We ran r²SCAN on Si-site Co in zinc-blende Si0.5Ge0.5 (atomically ordered alloy, net magnetization 1 μB/cell (q = 0), 2 μB/cell (q = -1)) (remark: may be a broken-symmetry spin state; such values missed their lab check) and found that its relaxation energy (charge 0, from the geometry of charge -1) is 0.04 eV, its Huang Rhys factor (charge 0, from the geometry of charge -1) is 4.7, its effective phonon energy (charge 0, along the 0/-1 configuration coordinate) is 8 meV, its relaxation energy (charge -1, from the geometry of charge 0) is 0.06 eV, its Huang Rhys factor (charge -1, from the geometry of charge 0) is 4.2 and its effective phonon energy (charge -1, along the 0/-1 configuration coordinate) is 13 meV. When a surface Ta atom (bonded to 10 Ta, and to 2 C and Ru of the adsorbate; 0.1 Å above the adsorbate-free surface's top heavy atom) beside the adsorbed product of the step Ru(dmbd)(CO)3 → Ru(dmbd)(CO)2* + CO* (dmbd = 2,3-dimethylbutadiene) on bare (110)-oriented tantalum surface (at a coverage of 0.81/nm²) is calculated with r2SCAN on r2SCAN+rVV10 geometries (remark: the product may have lower forms), the Bader charge of Ta (ground state) is 0.83 e and the Bader charge of Ta (with the core hole, counting its charge) is 0.09 e. We ran r2SCAN+rVV10 on the reaction F* + HfCp(NMe2)3 → NMe2* + Hf(C5H5)F(NMe2)2 (HfCp(NMe2)3 = (cyclopentadienyl)tris(dimethylamido)hafnium) on amorphous SiO2 bearing 4.1 fluorine atoms per square nanometer (cell footprint 1.45 nm²) (remark: one patch of a glass that a learned potential made; the slab has a lower form) and found that its Bader charge of the reacting Si atom at the transition state is 3.33 e, its Bader charge of the reacting F atom at the transition state is -0.78 e, its Bader charge of the reacting Hf atom at the transition state is 2.42 e and its Bader charge of the reacting N atom at the transition state is -1.51 e. We ran RPBE//rev-vdW-DF2 on the formation of BH2* and hfac* from BH2OC(CF3)(CHC(CF3)(O))* on the (211) facet of Ir (hfac: hexafluoroacetylacetonate) (remark: a lower path, on which other bonds change too, may exist; the barrier may be far too high, as the path may not begin at the reactant's lowest pose; further bonds break past the saddle) and found that its energy of the transition state relative to the gas-phase reactant is -0.36 eV. When TaCl4/Al3Ta(110) (Al-terminated) is calculated with optB88-vdW//rev-vdW-DF2 (remark: the same calculation in rev-vdW-DF2 missed its lab check; the program warned about an electronic state), the adsorption energy (negative if bound) is -3.31 eV and the formation energy (against Ta(s), HCl(g) and H2(g)) is -5.88 eV. When the reaction O-H* + MoF6 → O-MoF5* + HF on a-Ta2O5 with a surface OH coverage of 4.7 per nm² (cell footprint 1.27 nm²) is calculated with ωB97M-V//r2SCAN+rVV10 (remark: r2SCAN+rVV10 missed its lab check on barriers; a lower path may exist; a proton moves first, over the path's highest saddle; includes a surface proton's move; one patch of a glass that a learned potential made; other bonds change too; the slab has a lower form), the activation barrier (from the adsorbed state) is 0.06 eV. When CoSi2 in Fm-3m (C1 fluorite lattice, compression ∥ [100], all other σ_ij = 0) is calculated with r²SCAN, the volume change (at 12% compressive strain) is -3.6 %. When the reaction O-H* + Ru(EtCp)2 → O-Ru(EtCp)* + EtCpH (first ligand exchange) on hydroxylated α-Al2O3(0001), with 15.3 bridging OH per nm² (1.37 nm² cell) is calculated with r2SCAN+rVV10 (remark: not checked against measurements; includes a rearrangement after desorption), the desorption energy of the gaseous product is -0.69 eV. When gaseous thiophene is calculated with ωB97M-V without VV10//ωB97X-D3(BJ) (remark: not checked against measurements), the mean static electronic polarizability is 9.48 Å³. When thermal ALD of RuSi on Ru/Si-terminated CsCl-type RuSi(110) from RuCp2, then Si3H8 (doses: 10 Pa for 2 s then 100 Pa for 10 s, with 5 s purges) is calculated with a mean-field microkinetic model on optB88-vdW//rev-vdW-DF2 (worse than guessing on published processes) (remark: this model missed its lab check; growth from the precursor alone may be false; the model has no sink for the precursor's carbon, so any that stays limits growth; no growth of RuSi, with solid C favoured; that may be false, as this functional puts deposition too far uphill), the net Ru growth per cycle (400 °C) is 0.00 atoms/nm² and the net Si growth per cycle (400 °C) is 0.00 atoms/nm². When bilayer SnS2 stacked AbC AcB with one layer rotated in plane by 180° (stacking listed bottom to top, anions in uppercase, symmetric dual-gate doping, electronic temperature 300 K, fixed atomic positions, step = top minus bottom vacuum potential, both extrapolated to the midplane between the outermost atoms) is calculated with r2SCAN+rVV10 (remark: this method missed its lab check), the electrostatic potential step with 3×10¹³ holes per cm² is 1.0 mV, the electrostatic potential step with 1×10¹³ holes per cm² is 2.8 mV, the electrostatic potential step with 0.3×10¹³ holes per cm² is 5.1 mV, the electrostatic potential step with no carriers is 7.2 mV, the electrostatic potential step with 0.3×10¹³ electrons per cm² is 0.9 mV and the electrostatic potential step with 1×10¹³ electrons per cm² is -9.0 mV. When a pair of neutral In atoms in vacuum (ΔE = E_pair − ΣE_atom, lowest electronic state identified) is calculated with scalar-relativistic MP2 (remark: not checked against measurements), the interaction energy (1.5 Å apart) is 31.08 eV, the interaction energy (1.6 Å apart) is 20.03 eV, the interaction energy (1.8 Å apart) is 7.999 eV, the interaction energy (2 Å apart) is 2.646 eV, the interaction energy (2.2 Å apart) is 0.245 eV and the interaction energy (2.4 Å apart) is -0.773 eV. When interstitial O near the interface of amorphous Al2O3 on amorphous InGaZn4O7 (7.0 Å into the amorphous InGaZn4O7 from interface 2, bonded to 1 In + 3 Zn at charge +2, bonded to 1 Ga + 2 In + 1 Zn at charge -2) is calculated with TASK (remark: one site in one model; the defect moves or rebonds away from this site; the same calculation in HSE06 missed its lab check), the effective correlation energy U (charge +1) is 0.51 eV and the effective correlation energy U (charge 0) is 0.63 eV. When the gas-phase dissociative ionization e⁻ + SiHF2 → SiF2 + H⁺ + 2 e⁻ is calculated with PBE0-D3(BJ)//ωB97X-D3(BJ) (remark: not checked against measurements), the thermochemical threshold energy at 0 K is 15.46 eV. We ran ωB97X-D3(BJ) on gaseous SnCl2(thf)⁻ (doublet, in loosely held pieces, anion of: dichloro(tetrahydrofuran)tin) and found that its zero-point energy is 3.277 eV. When gaseous AlCl(NiPr2) (name: chloro(diisopropylamido)aluminium) is calculated with ωB97X-D3(BJ), the Hirshfeld charge on the Al atom is 0.37 e, the Hirshfeld charge on the Cl atom is -0.23 e, the Hirshfeld charge on the diisopropylamido ligand is -0.15 e, the Hirshfeld spin population on the Al atom is 0.80, the Hirshfeld spin population on the Cl atom is 0.10 and the Hirshfeld spin population on the diisopropylamido ligand is 0.10. We ran r2SCAN-D4/SMD//B3LYP-D4 on HF-mediated Si–N bond cleavage in the Si(OH)3-NHSiH3 cluster model of SiN_x in water (3 extra explicit H2O, [etchant] = 1 M, associative pathway) (remark: this method missed its lab check) and found that its Gibbs energy of the reactant complex relative to the separated reactants (25 °C) is 13.1 kJ/mol, its Gibbs energy of the first transition state relative to the separated reactants (Si-F forms, 25 °C) is 39.7 kJ/mol, its Gibbs energy of the intermediate relative to the separated reactants (adduct, 25 °C) is -12.2 kJ/mol, its Gibbs energy of the second transition state relative to the separated reactants (Si-N breaks, 25 °C) is -4.8 kJ/mol and its Gibbs energy of the product complex relative to the separated reactants (25 °C) is -43.9 kJ/mol. When the gas-phase dissociation Ta(OEt) → Ta + OEt is calculated with r2SCAN-D4//ωB97X-D3(BJ) (remark: not checked against measurements; includes a large, rough spin-orbit shift; an atom's spin-orbit lowering may be too small; a structure keeps a stray imaginary mode), the bond dissociation energy at 0 K is 4.28 eV. When an O atom (neighbours Ga at 1.86 Å (which has 4 O), Ga at 1.92 Å (4 O), In at 2.10 Å (5 O); 2.63 Å from the defect) at an O vacancy holding one H (charge +1; as H on metal; the missing O was bonded to 1 In, 2 Ga and 1 Zn; nearest metals Ga at 1.9 Å, Ga at 2.2 Å, In at 2.3 Å, Zn at 2.5 Å and Ga at 3.0 Å) in low-density amorphous InGaZnO4 (4.75 g/cm³) is calculated with HSE06 ΔSCF on r2SCAN geometries (remark: not checked against measurements; a learned potential made the glass; without the cell's charged background, about 0.2 eV higher per unit of positive charge), the core-level O 1s binding-energy shift (relative to its element's mean in the defect-free film) is 0.59 eV. We ran scalar-relativistic Hartree-Fock on the isolated neutral Ru–Rh diatomic system (ΔE = E_pair − ΣE_atom, lowest electronic state identified) (remark: not checked against measurements) and found that its interaction energy (0.3 Å apart) is 11579.9 eV, its interaction energy (0.35 Å apart) is 7972.5 eV, its interaction energy (0.4 Å apart) is 5483.9 eV, its interaction energy (0.45 Å apart) is 3885.2 eV, its interaction energy (0.5 Å apart) is 2847.3 eV and its interaction energy (0.6 Å apart) is 1626.3 eV. We ran r2SCAN+rVV10 on the reaction Zr(NMe2)4 → C8H23N4Zr* + H* (by C-H scission; Zr(NMe2)4 = tetrakis(dimethylamido)zirconium) on Ru (0001), bare (cell footprint 1.01 nm²) (remark: not checked against measurements) and found that its reaction energy (from the separated reactants to the adsorbed products) is -4.61 eV. We ran r²SCAN on Co in solid solution in Al3Sc in Pm-3m (chemical potentials bounded by the elemental phases or spontaneous vacancy formation, competing compounds not considered) (remark: this method missed its lab check) and found that its equilibrium activation energy of diffusion by Al vacancies, from its most stable site (Al-rich) is 2.94 eV and its equilibrium activation energy of diffusion by Al vacancies, from its most stable site (Sc-rich) is 2.28 eV. When a single Rh adatom at an A step (with a square microfacet), with Ta in every second site of its edge, of Rh(111) is calculated with r2SCAN+rVV10 (remark: this method missed its lab check on barriers; the slab's magnetism may be an artefact; the added element's arrangement is assumed), the hopping barrier on the upper terrace is 0.213 eV, the barrier for descending the step by a hop, from its upper edge is 0.597 eV, the Ehrlich-Schwoebel barrier by a hop (descent saddle less terrace saddle) is -0.221 eV, the barrier for descending the step by exchange, from its upper edge is 0.434 eV and the Ehrlich-Schwoebel barrier by exchange (descent saddle less terrace saddle) is -0.384 eV. We ran LDA on r2SCAN+rVV10 geometries on an isolated slab with 2 metal-atom layers built from bulk ferroelectric Pca21 ZrO2 in the (001) orientation (polar axis along c, clean surfaces, labeled by the as-cut polarization) (remark: not checked against measurements) and found that its energy of the crystal that it was cut from relative to the bulk monoclinic (P21/c) phase is 40.1 meV per cation. When Ca2Zn3Sn6 in Cmcm (r2SCAN structure, axes c < a < b) is calculated with r²SCAN, the ballistic conductance per area (across the (001) plane) is 0.259 ×10¹⁵ S/m², the ballistic conductance per area (across the (100) plane) is 0.250 ×10¹⁵ S/m², the ballistic conductance per area (across the (010) plane) is 0.158 ×10¹⁵ S/m², the ballistic conductance per area (across the (110) plane) is 0.249 ×10¹⁵ S/m², the ballistic conductance per area (across the (101) plane) is 0.254 ×10¹⁵ S/m² and the ballistic conductance per area (across the (011) plane) is 0.256 ×10¹⁵ S/m². We ran r2SCAN with HSE06 band edges + a hydrogenic model with r2SCAN's band mass on Ba-site Al in tetragonal BaTiO3 in P4mm (remark: the perfect host is probably unstable at 0 K; the host's gap is unsure; this method missed its lab check) and found that its transition level above valence band (+1/0) is 3.31 eV and its transition level below conduction band (+1/0) is 0.00 eV. We ran r2SCAN + transition-state theory with a kT/h prefactor on Ge_2Si≡Ge• near SiO2 on relaxed Si0.25Ge0.75(001) (0.5 Å into the Si0.25Ge0.75 from interface 2, total charge 0, reaction: Ge• + H2 → Ge-H + H) (remark: one path at one site in one model; the released atom ends up bonded, not free; the reactants have a lower arrangement; the same calculation in HSE06 missed its lab check) and found that its log10 of the zero-point-corrected forward rate per second (at 125 °C) is 10.7 and its log10 of the zero-point-corrected forward rate per second (at 400 °C) is 11.8. When a full inhibitor layer of acetylacetone (enol) (bound by Hacac + OH* → C5H7O2* + H2O) on a-HfO2 with a surface OH coverage of 6.7 per nm² (lateral cell area 1.19 nm², 3.3 molecules per square nanometre) is calculated with ωB97M-V//r2SCAN+rVV10 (remark: r2SCAN+rVV10 missed its lab check on layers' densities and losses; one patch of a glass that a learned potential made), the mean reaction energy per molecule is -0.73 eV and the reaction energy of putting back the most weakly held molecule is -0.55 eV. We ran B2GP-PLYP-D3(BJ)//ωB97X-D3(BJ) on the gas-phase dissociative ionization e⁻ + Al(tBu)2 → Al(tBu) + tBu⁺ + 2 e⁻ (remark: not checked against measurements) and found that its thermochemical threshold energy at 0 K is 8.04 eV. When interstitial Cu at the I3 (T2) stacking fault on (0001) in Ge in P63/mmc (+1 charge state, referenced to its preferred site in the bulk) is calculated with PBEsol on rescaled r2SCAN geometries (VASP) (remark: not checked against measurements; the reference site may not be converged), the site energy (1.7 Å from the fault's middle, beside 6 Ge) is 0.050 eV. We ran transition-state theory on r2SCAN+rVV10 on tetrakis(dimethylamido)hafnium adsorbed on a full inhibitor layer of 1,2,4-triazole (bound by triazole → C2H3N3*; 2.7 per nm²) on W (110), bare (1.48 nm² slab cell, gas phase at 10 Pa) (remark: not checked against measurements; with estimated vibrations) and found that its log10 of the equilibrium fractional coverage by the intact molecule, ignoring reactions (250 °C) is -6.3. When a monovacancy complexed with substitutional Pd in Mo (most stable configuration on the diffusion path) is calculated with r²SCAN (remark: the same calculation in PBEsol missed its lab check), the lowest principal value of the elastic dipole (positive if it expands the crystal) is -13.2 eV, the middle principal value of the elastic dipole (positive if it expands the crystal) is -10.5 eV and the highest principal value of the elastic dipole (positive if it expands the crystal) is -10.5 eV.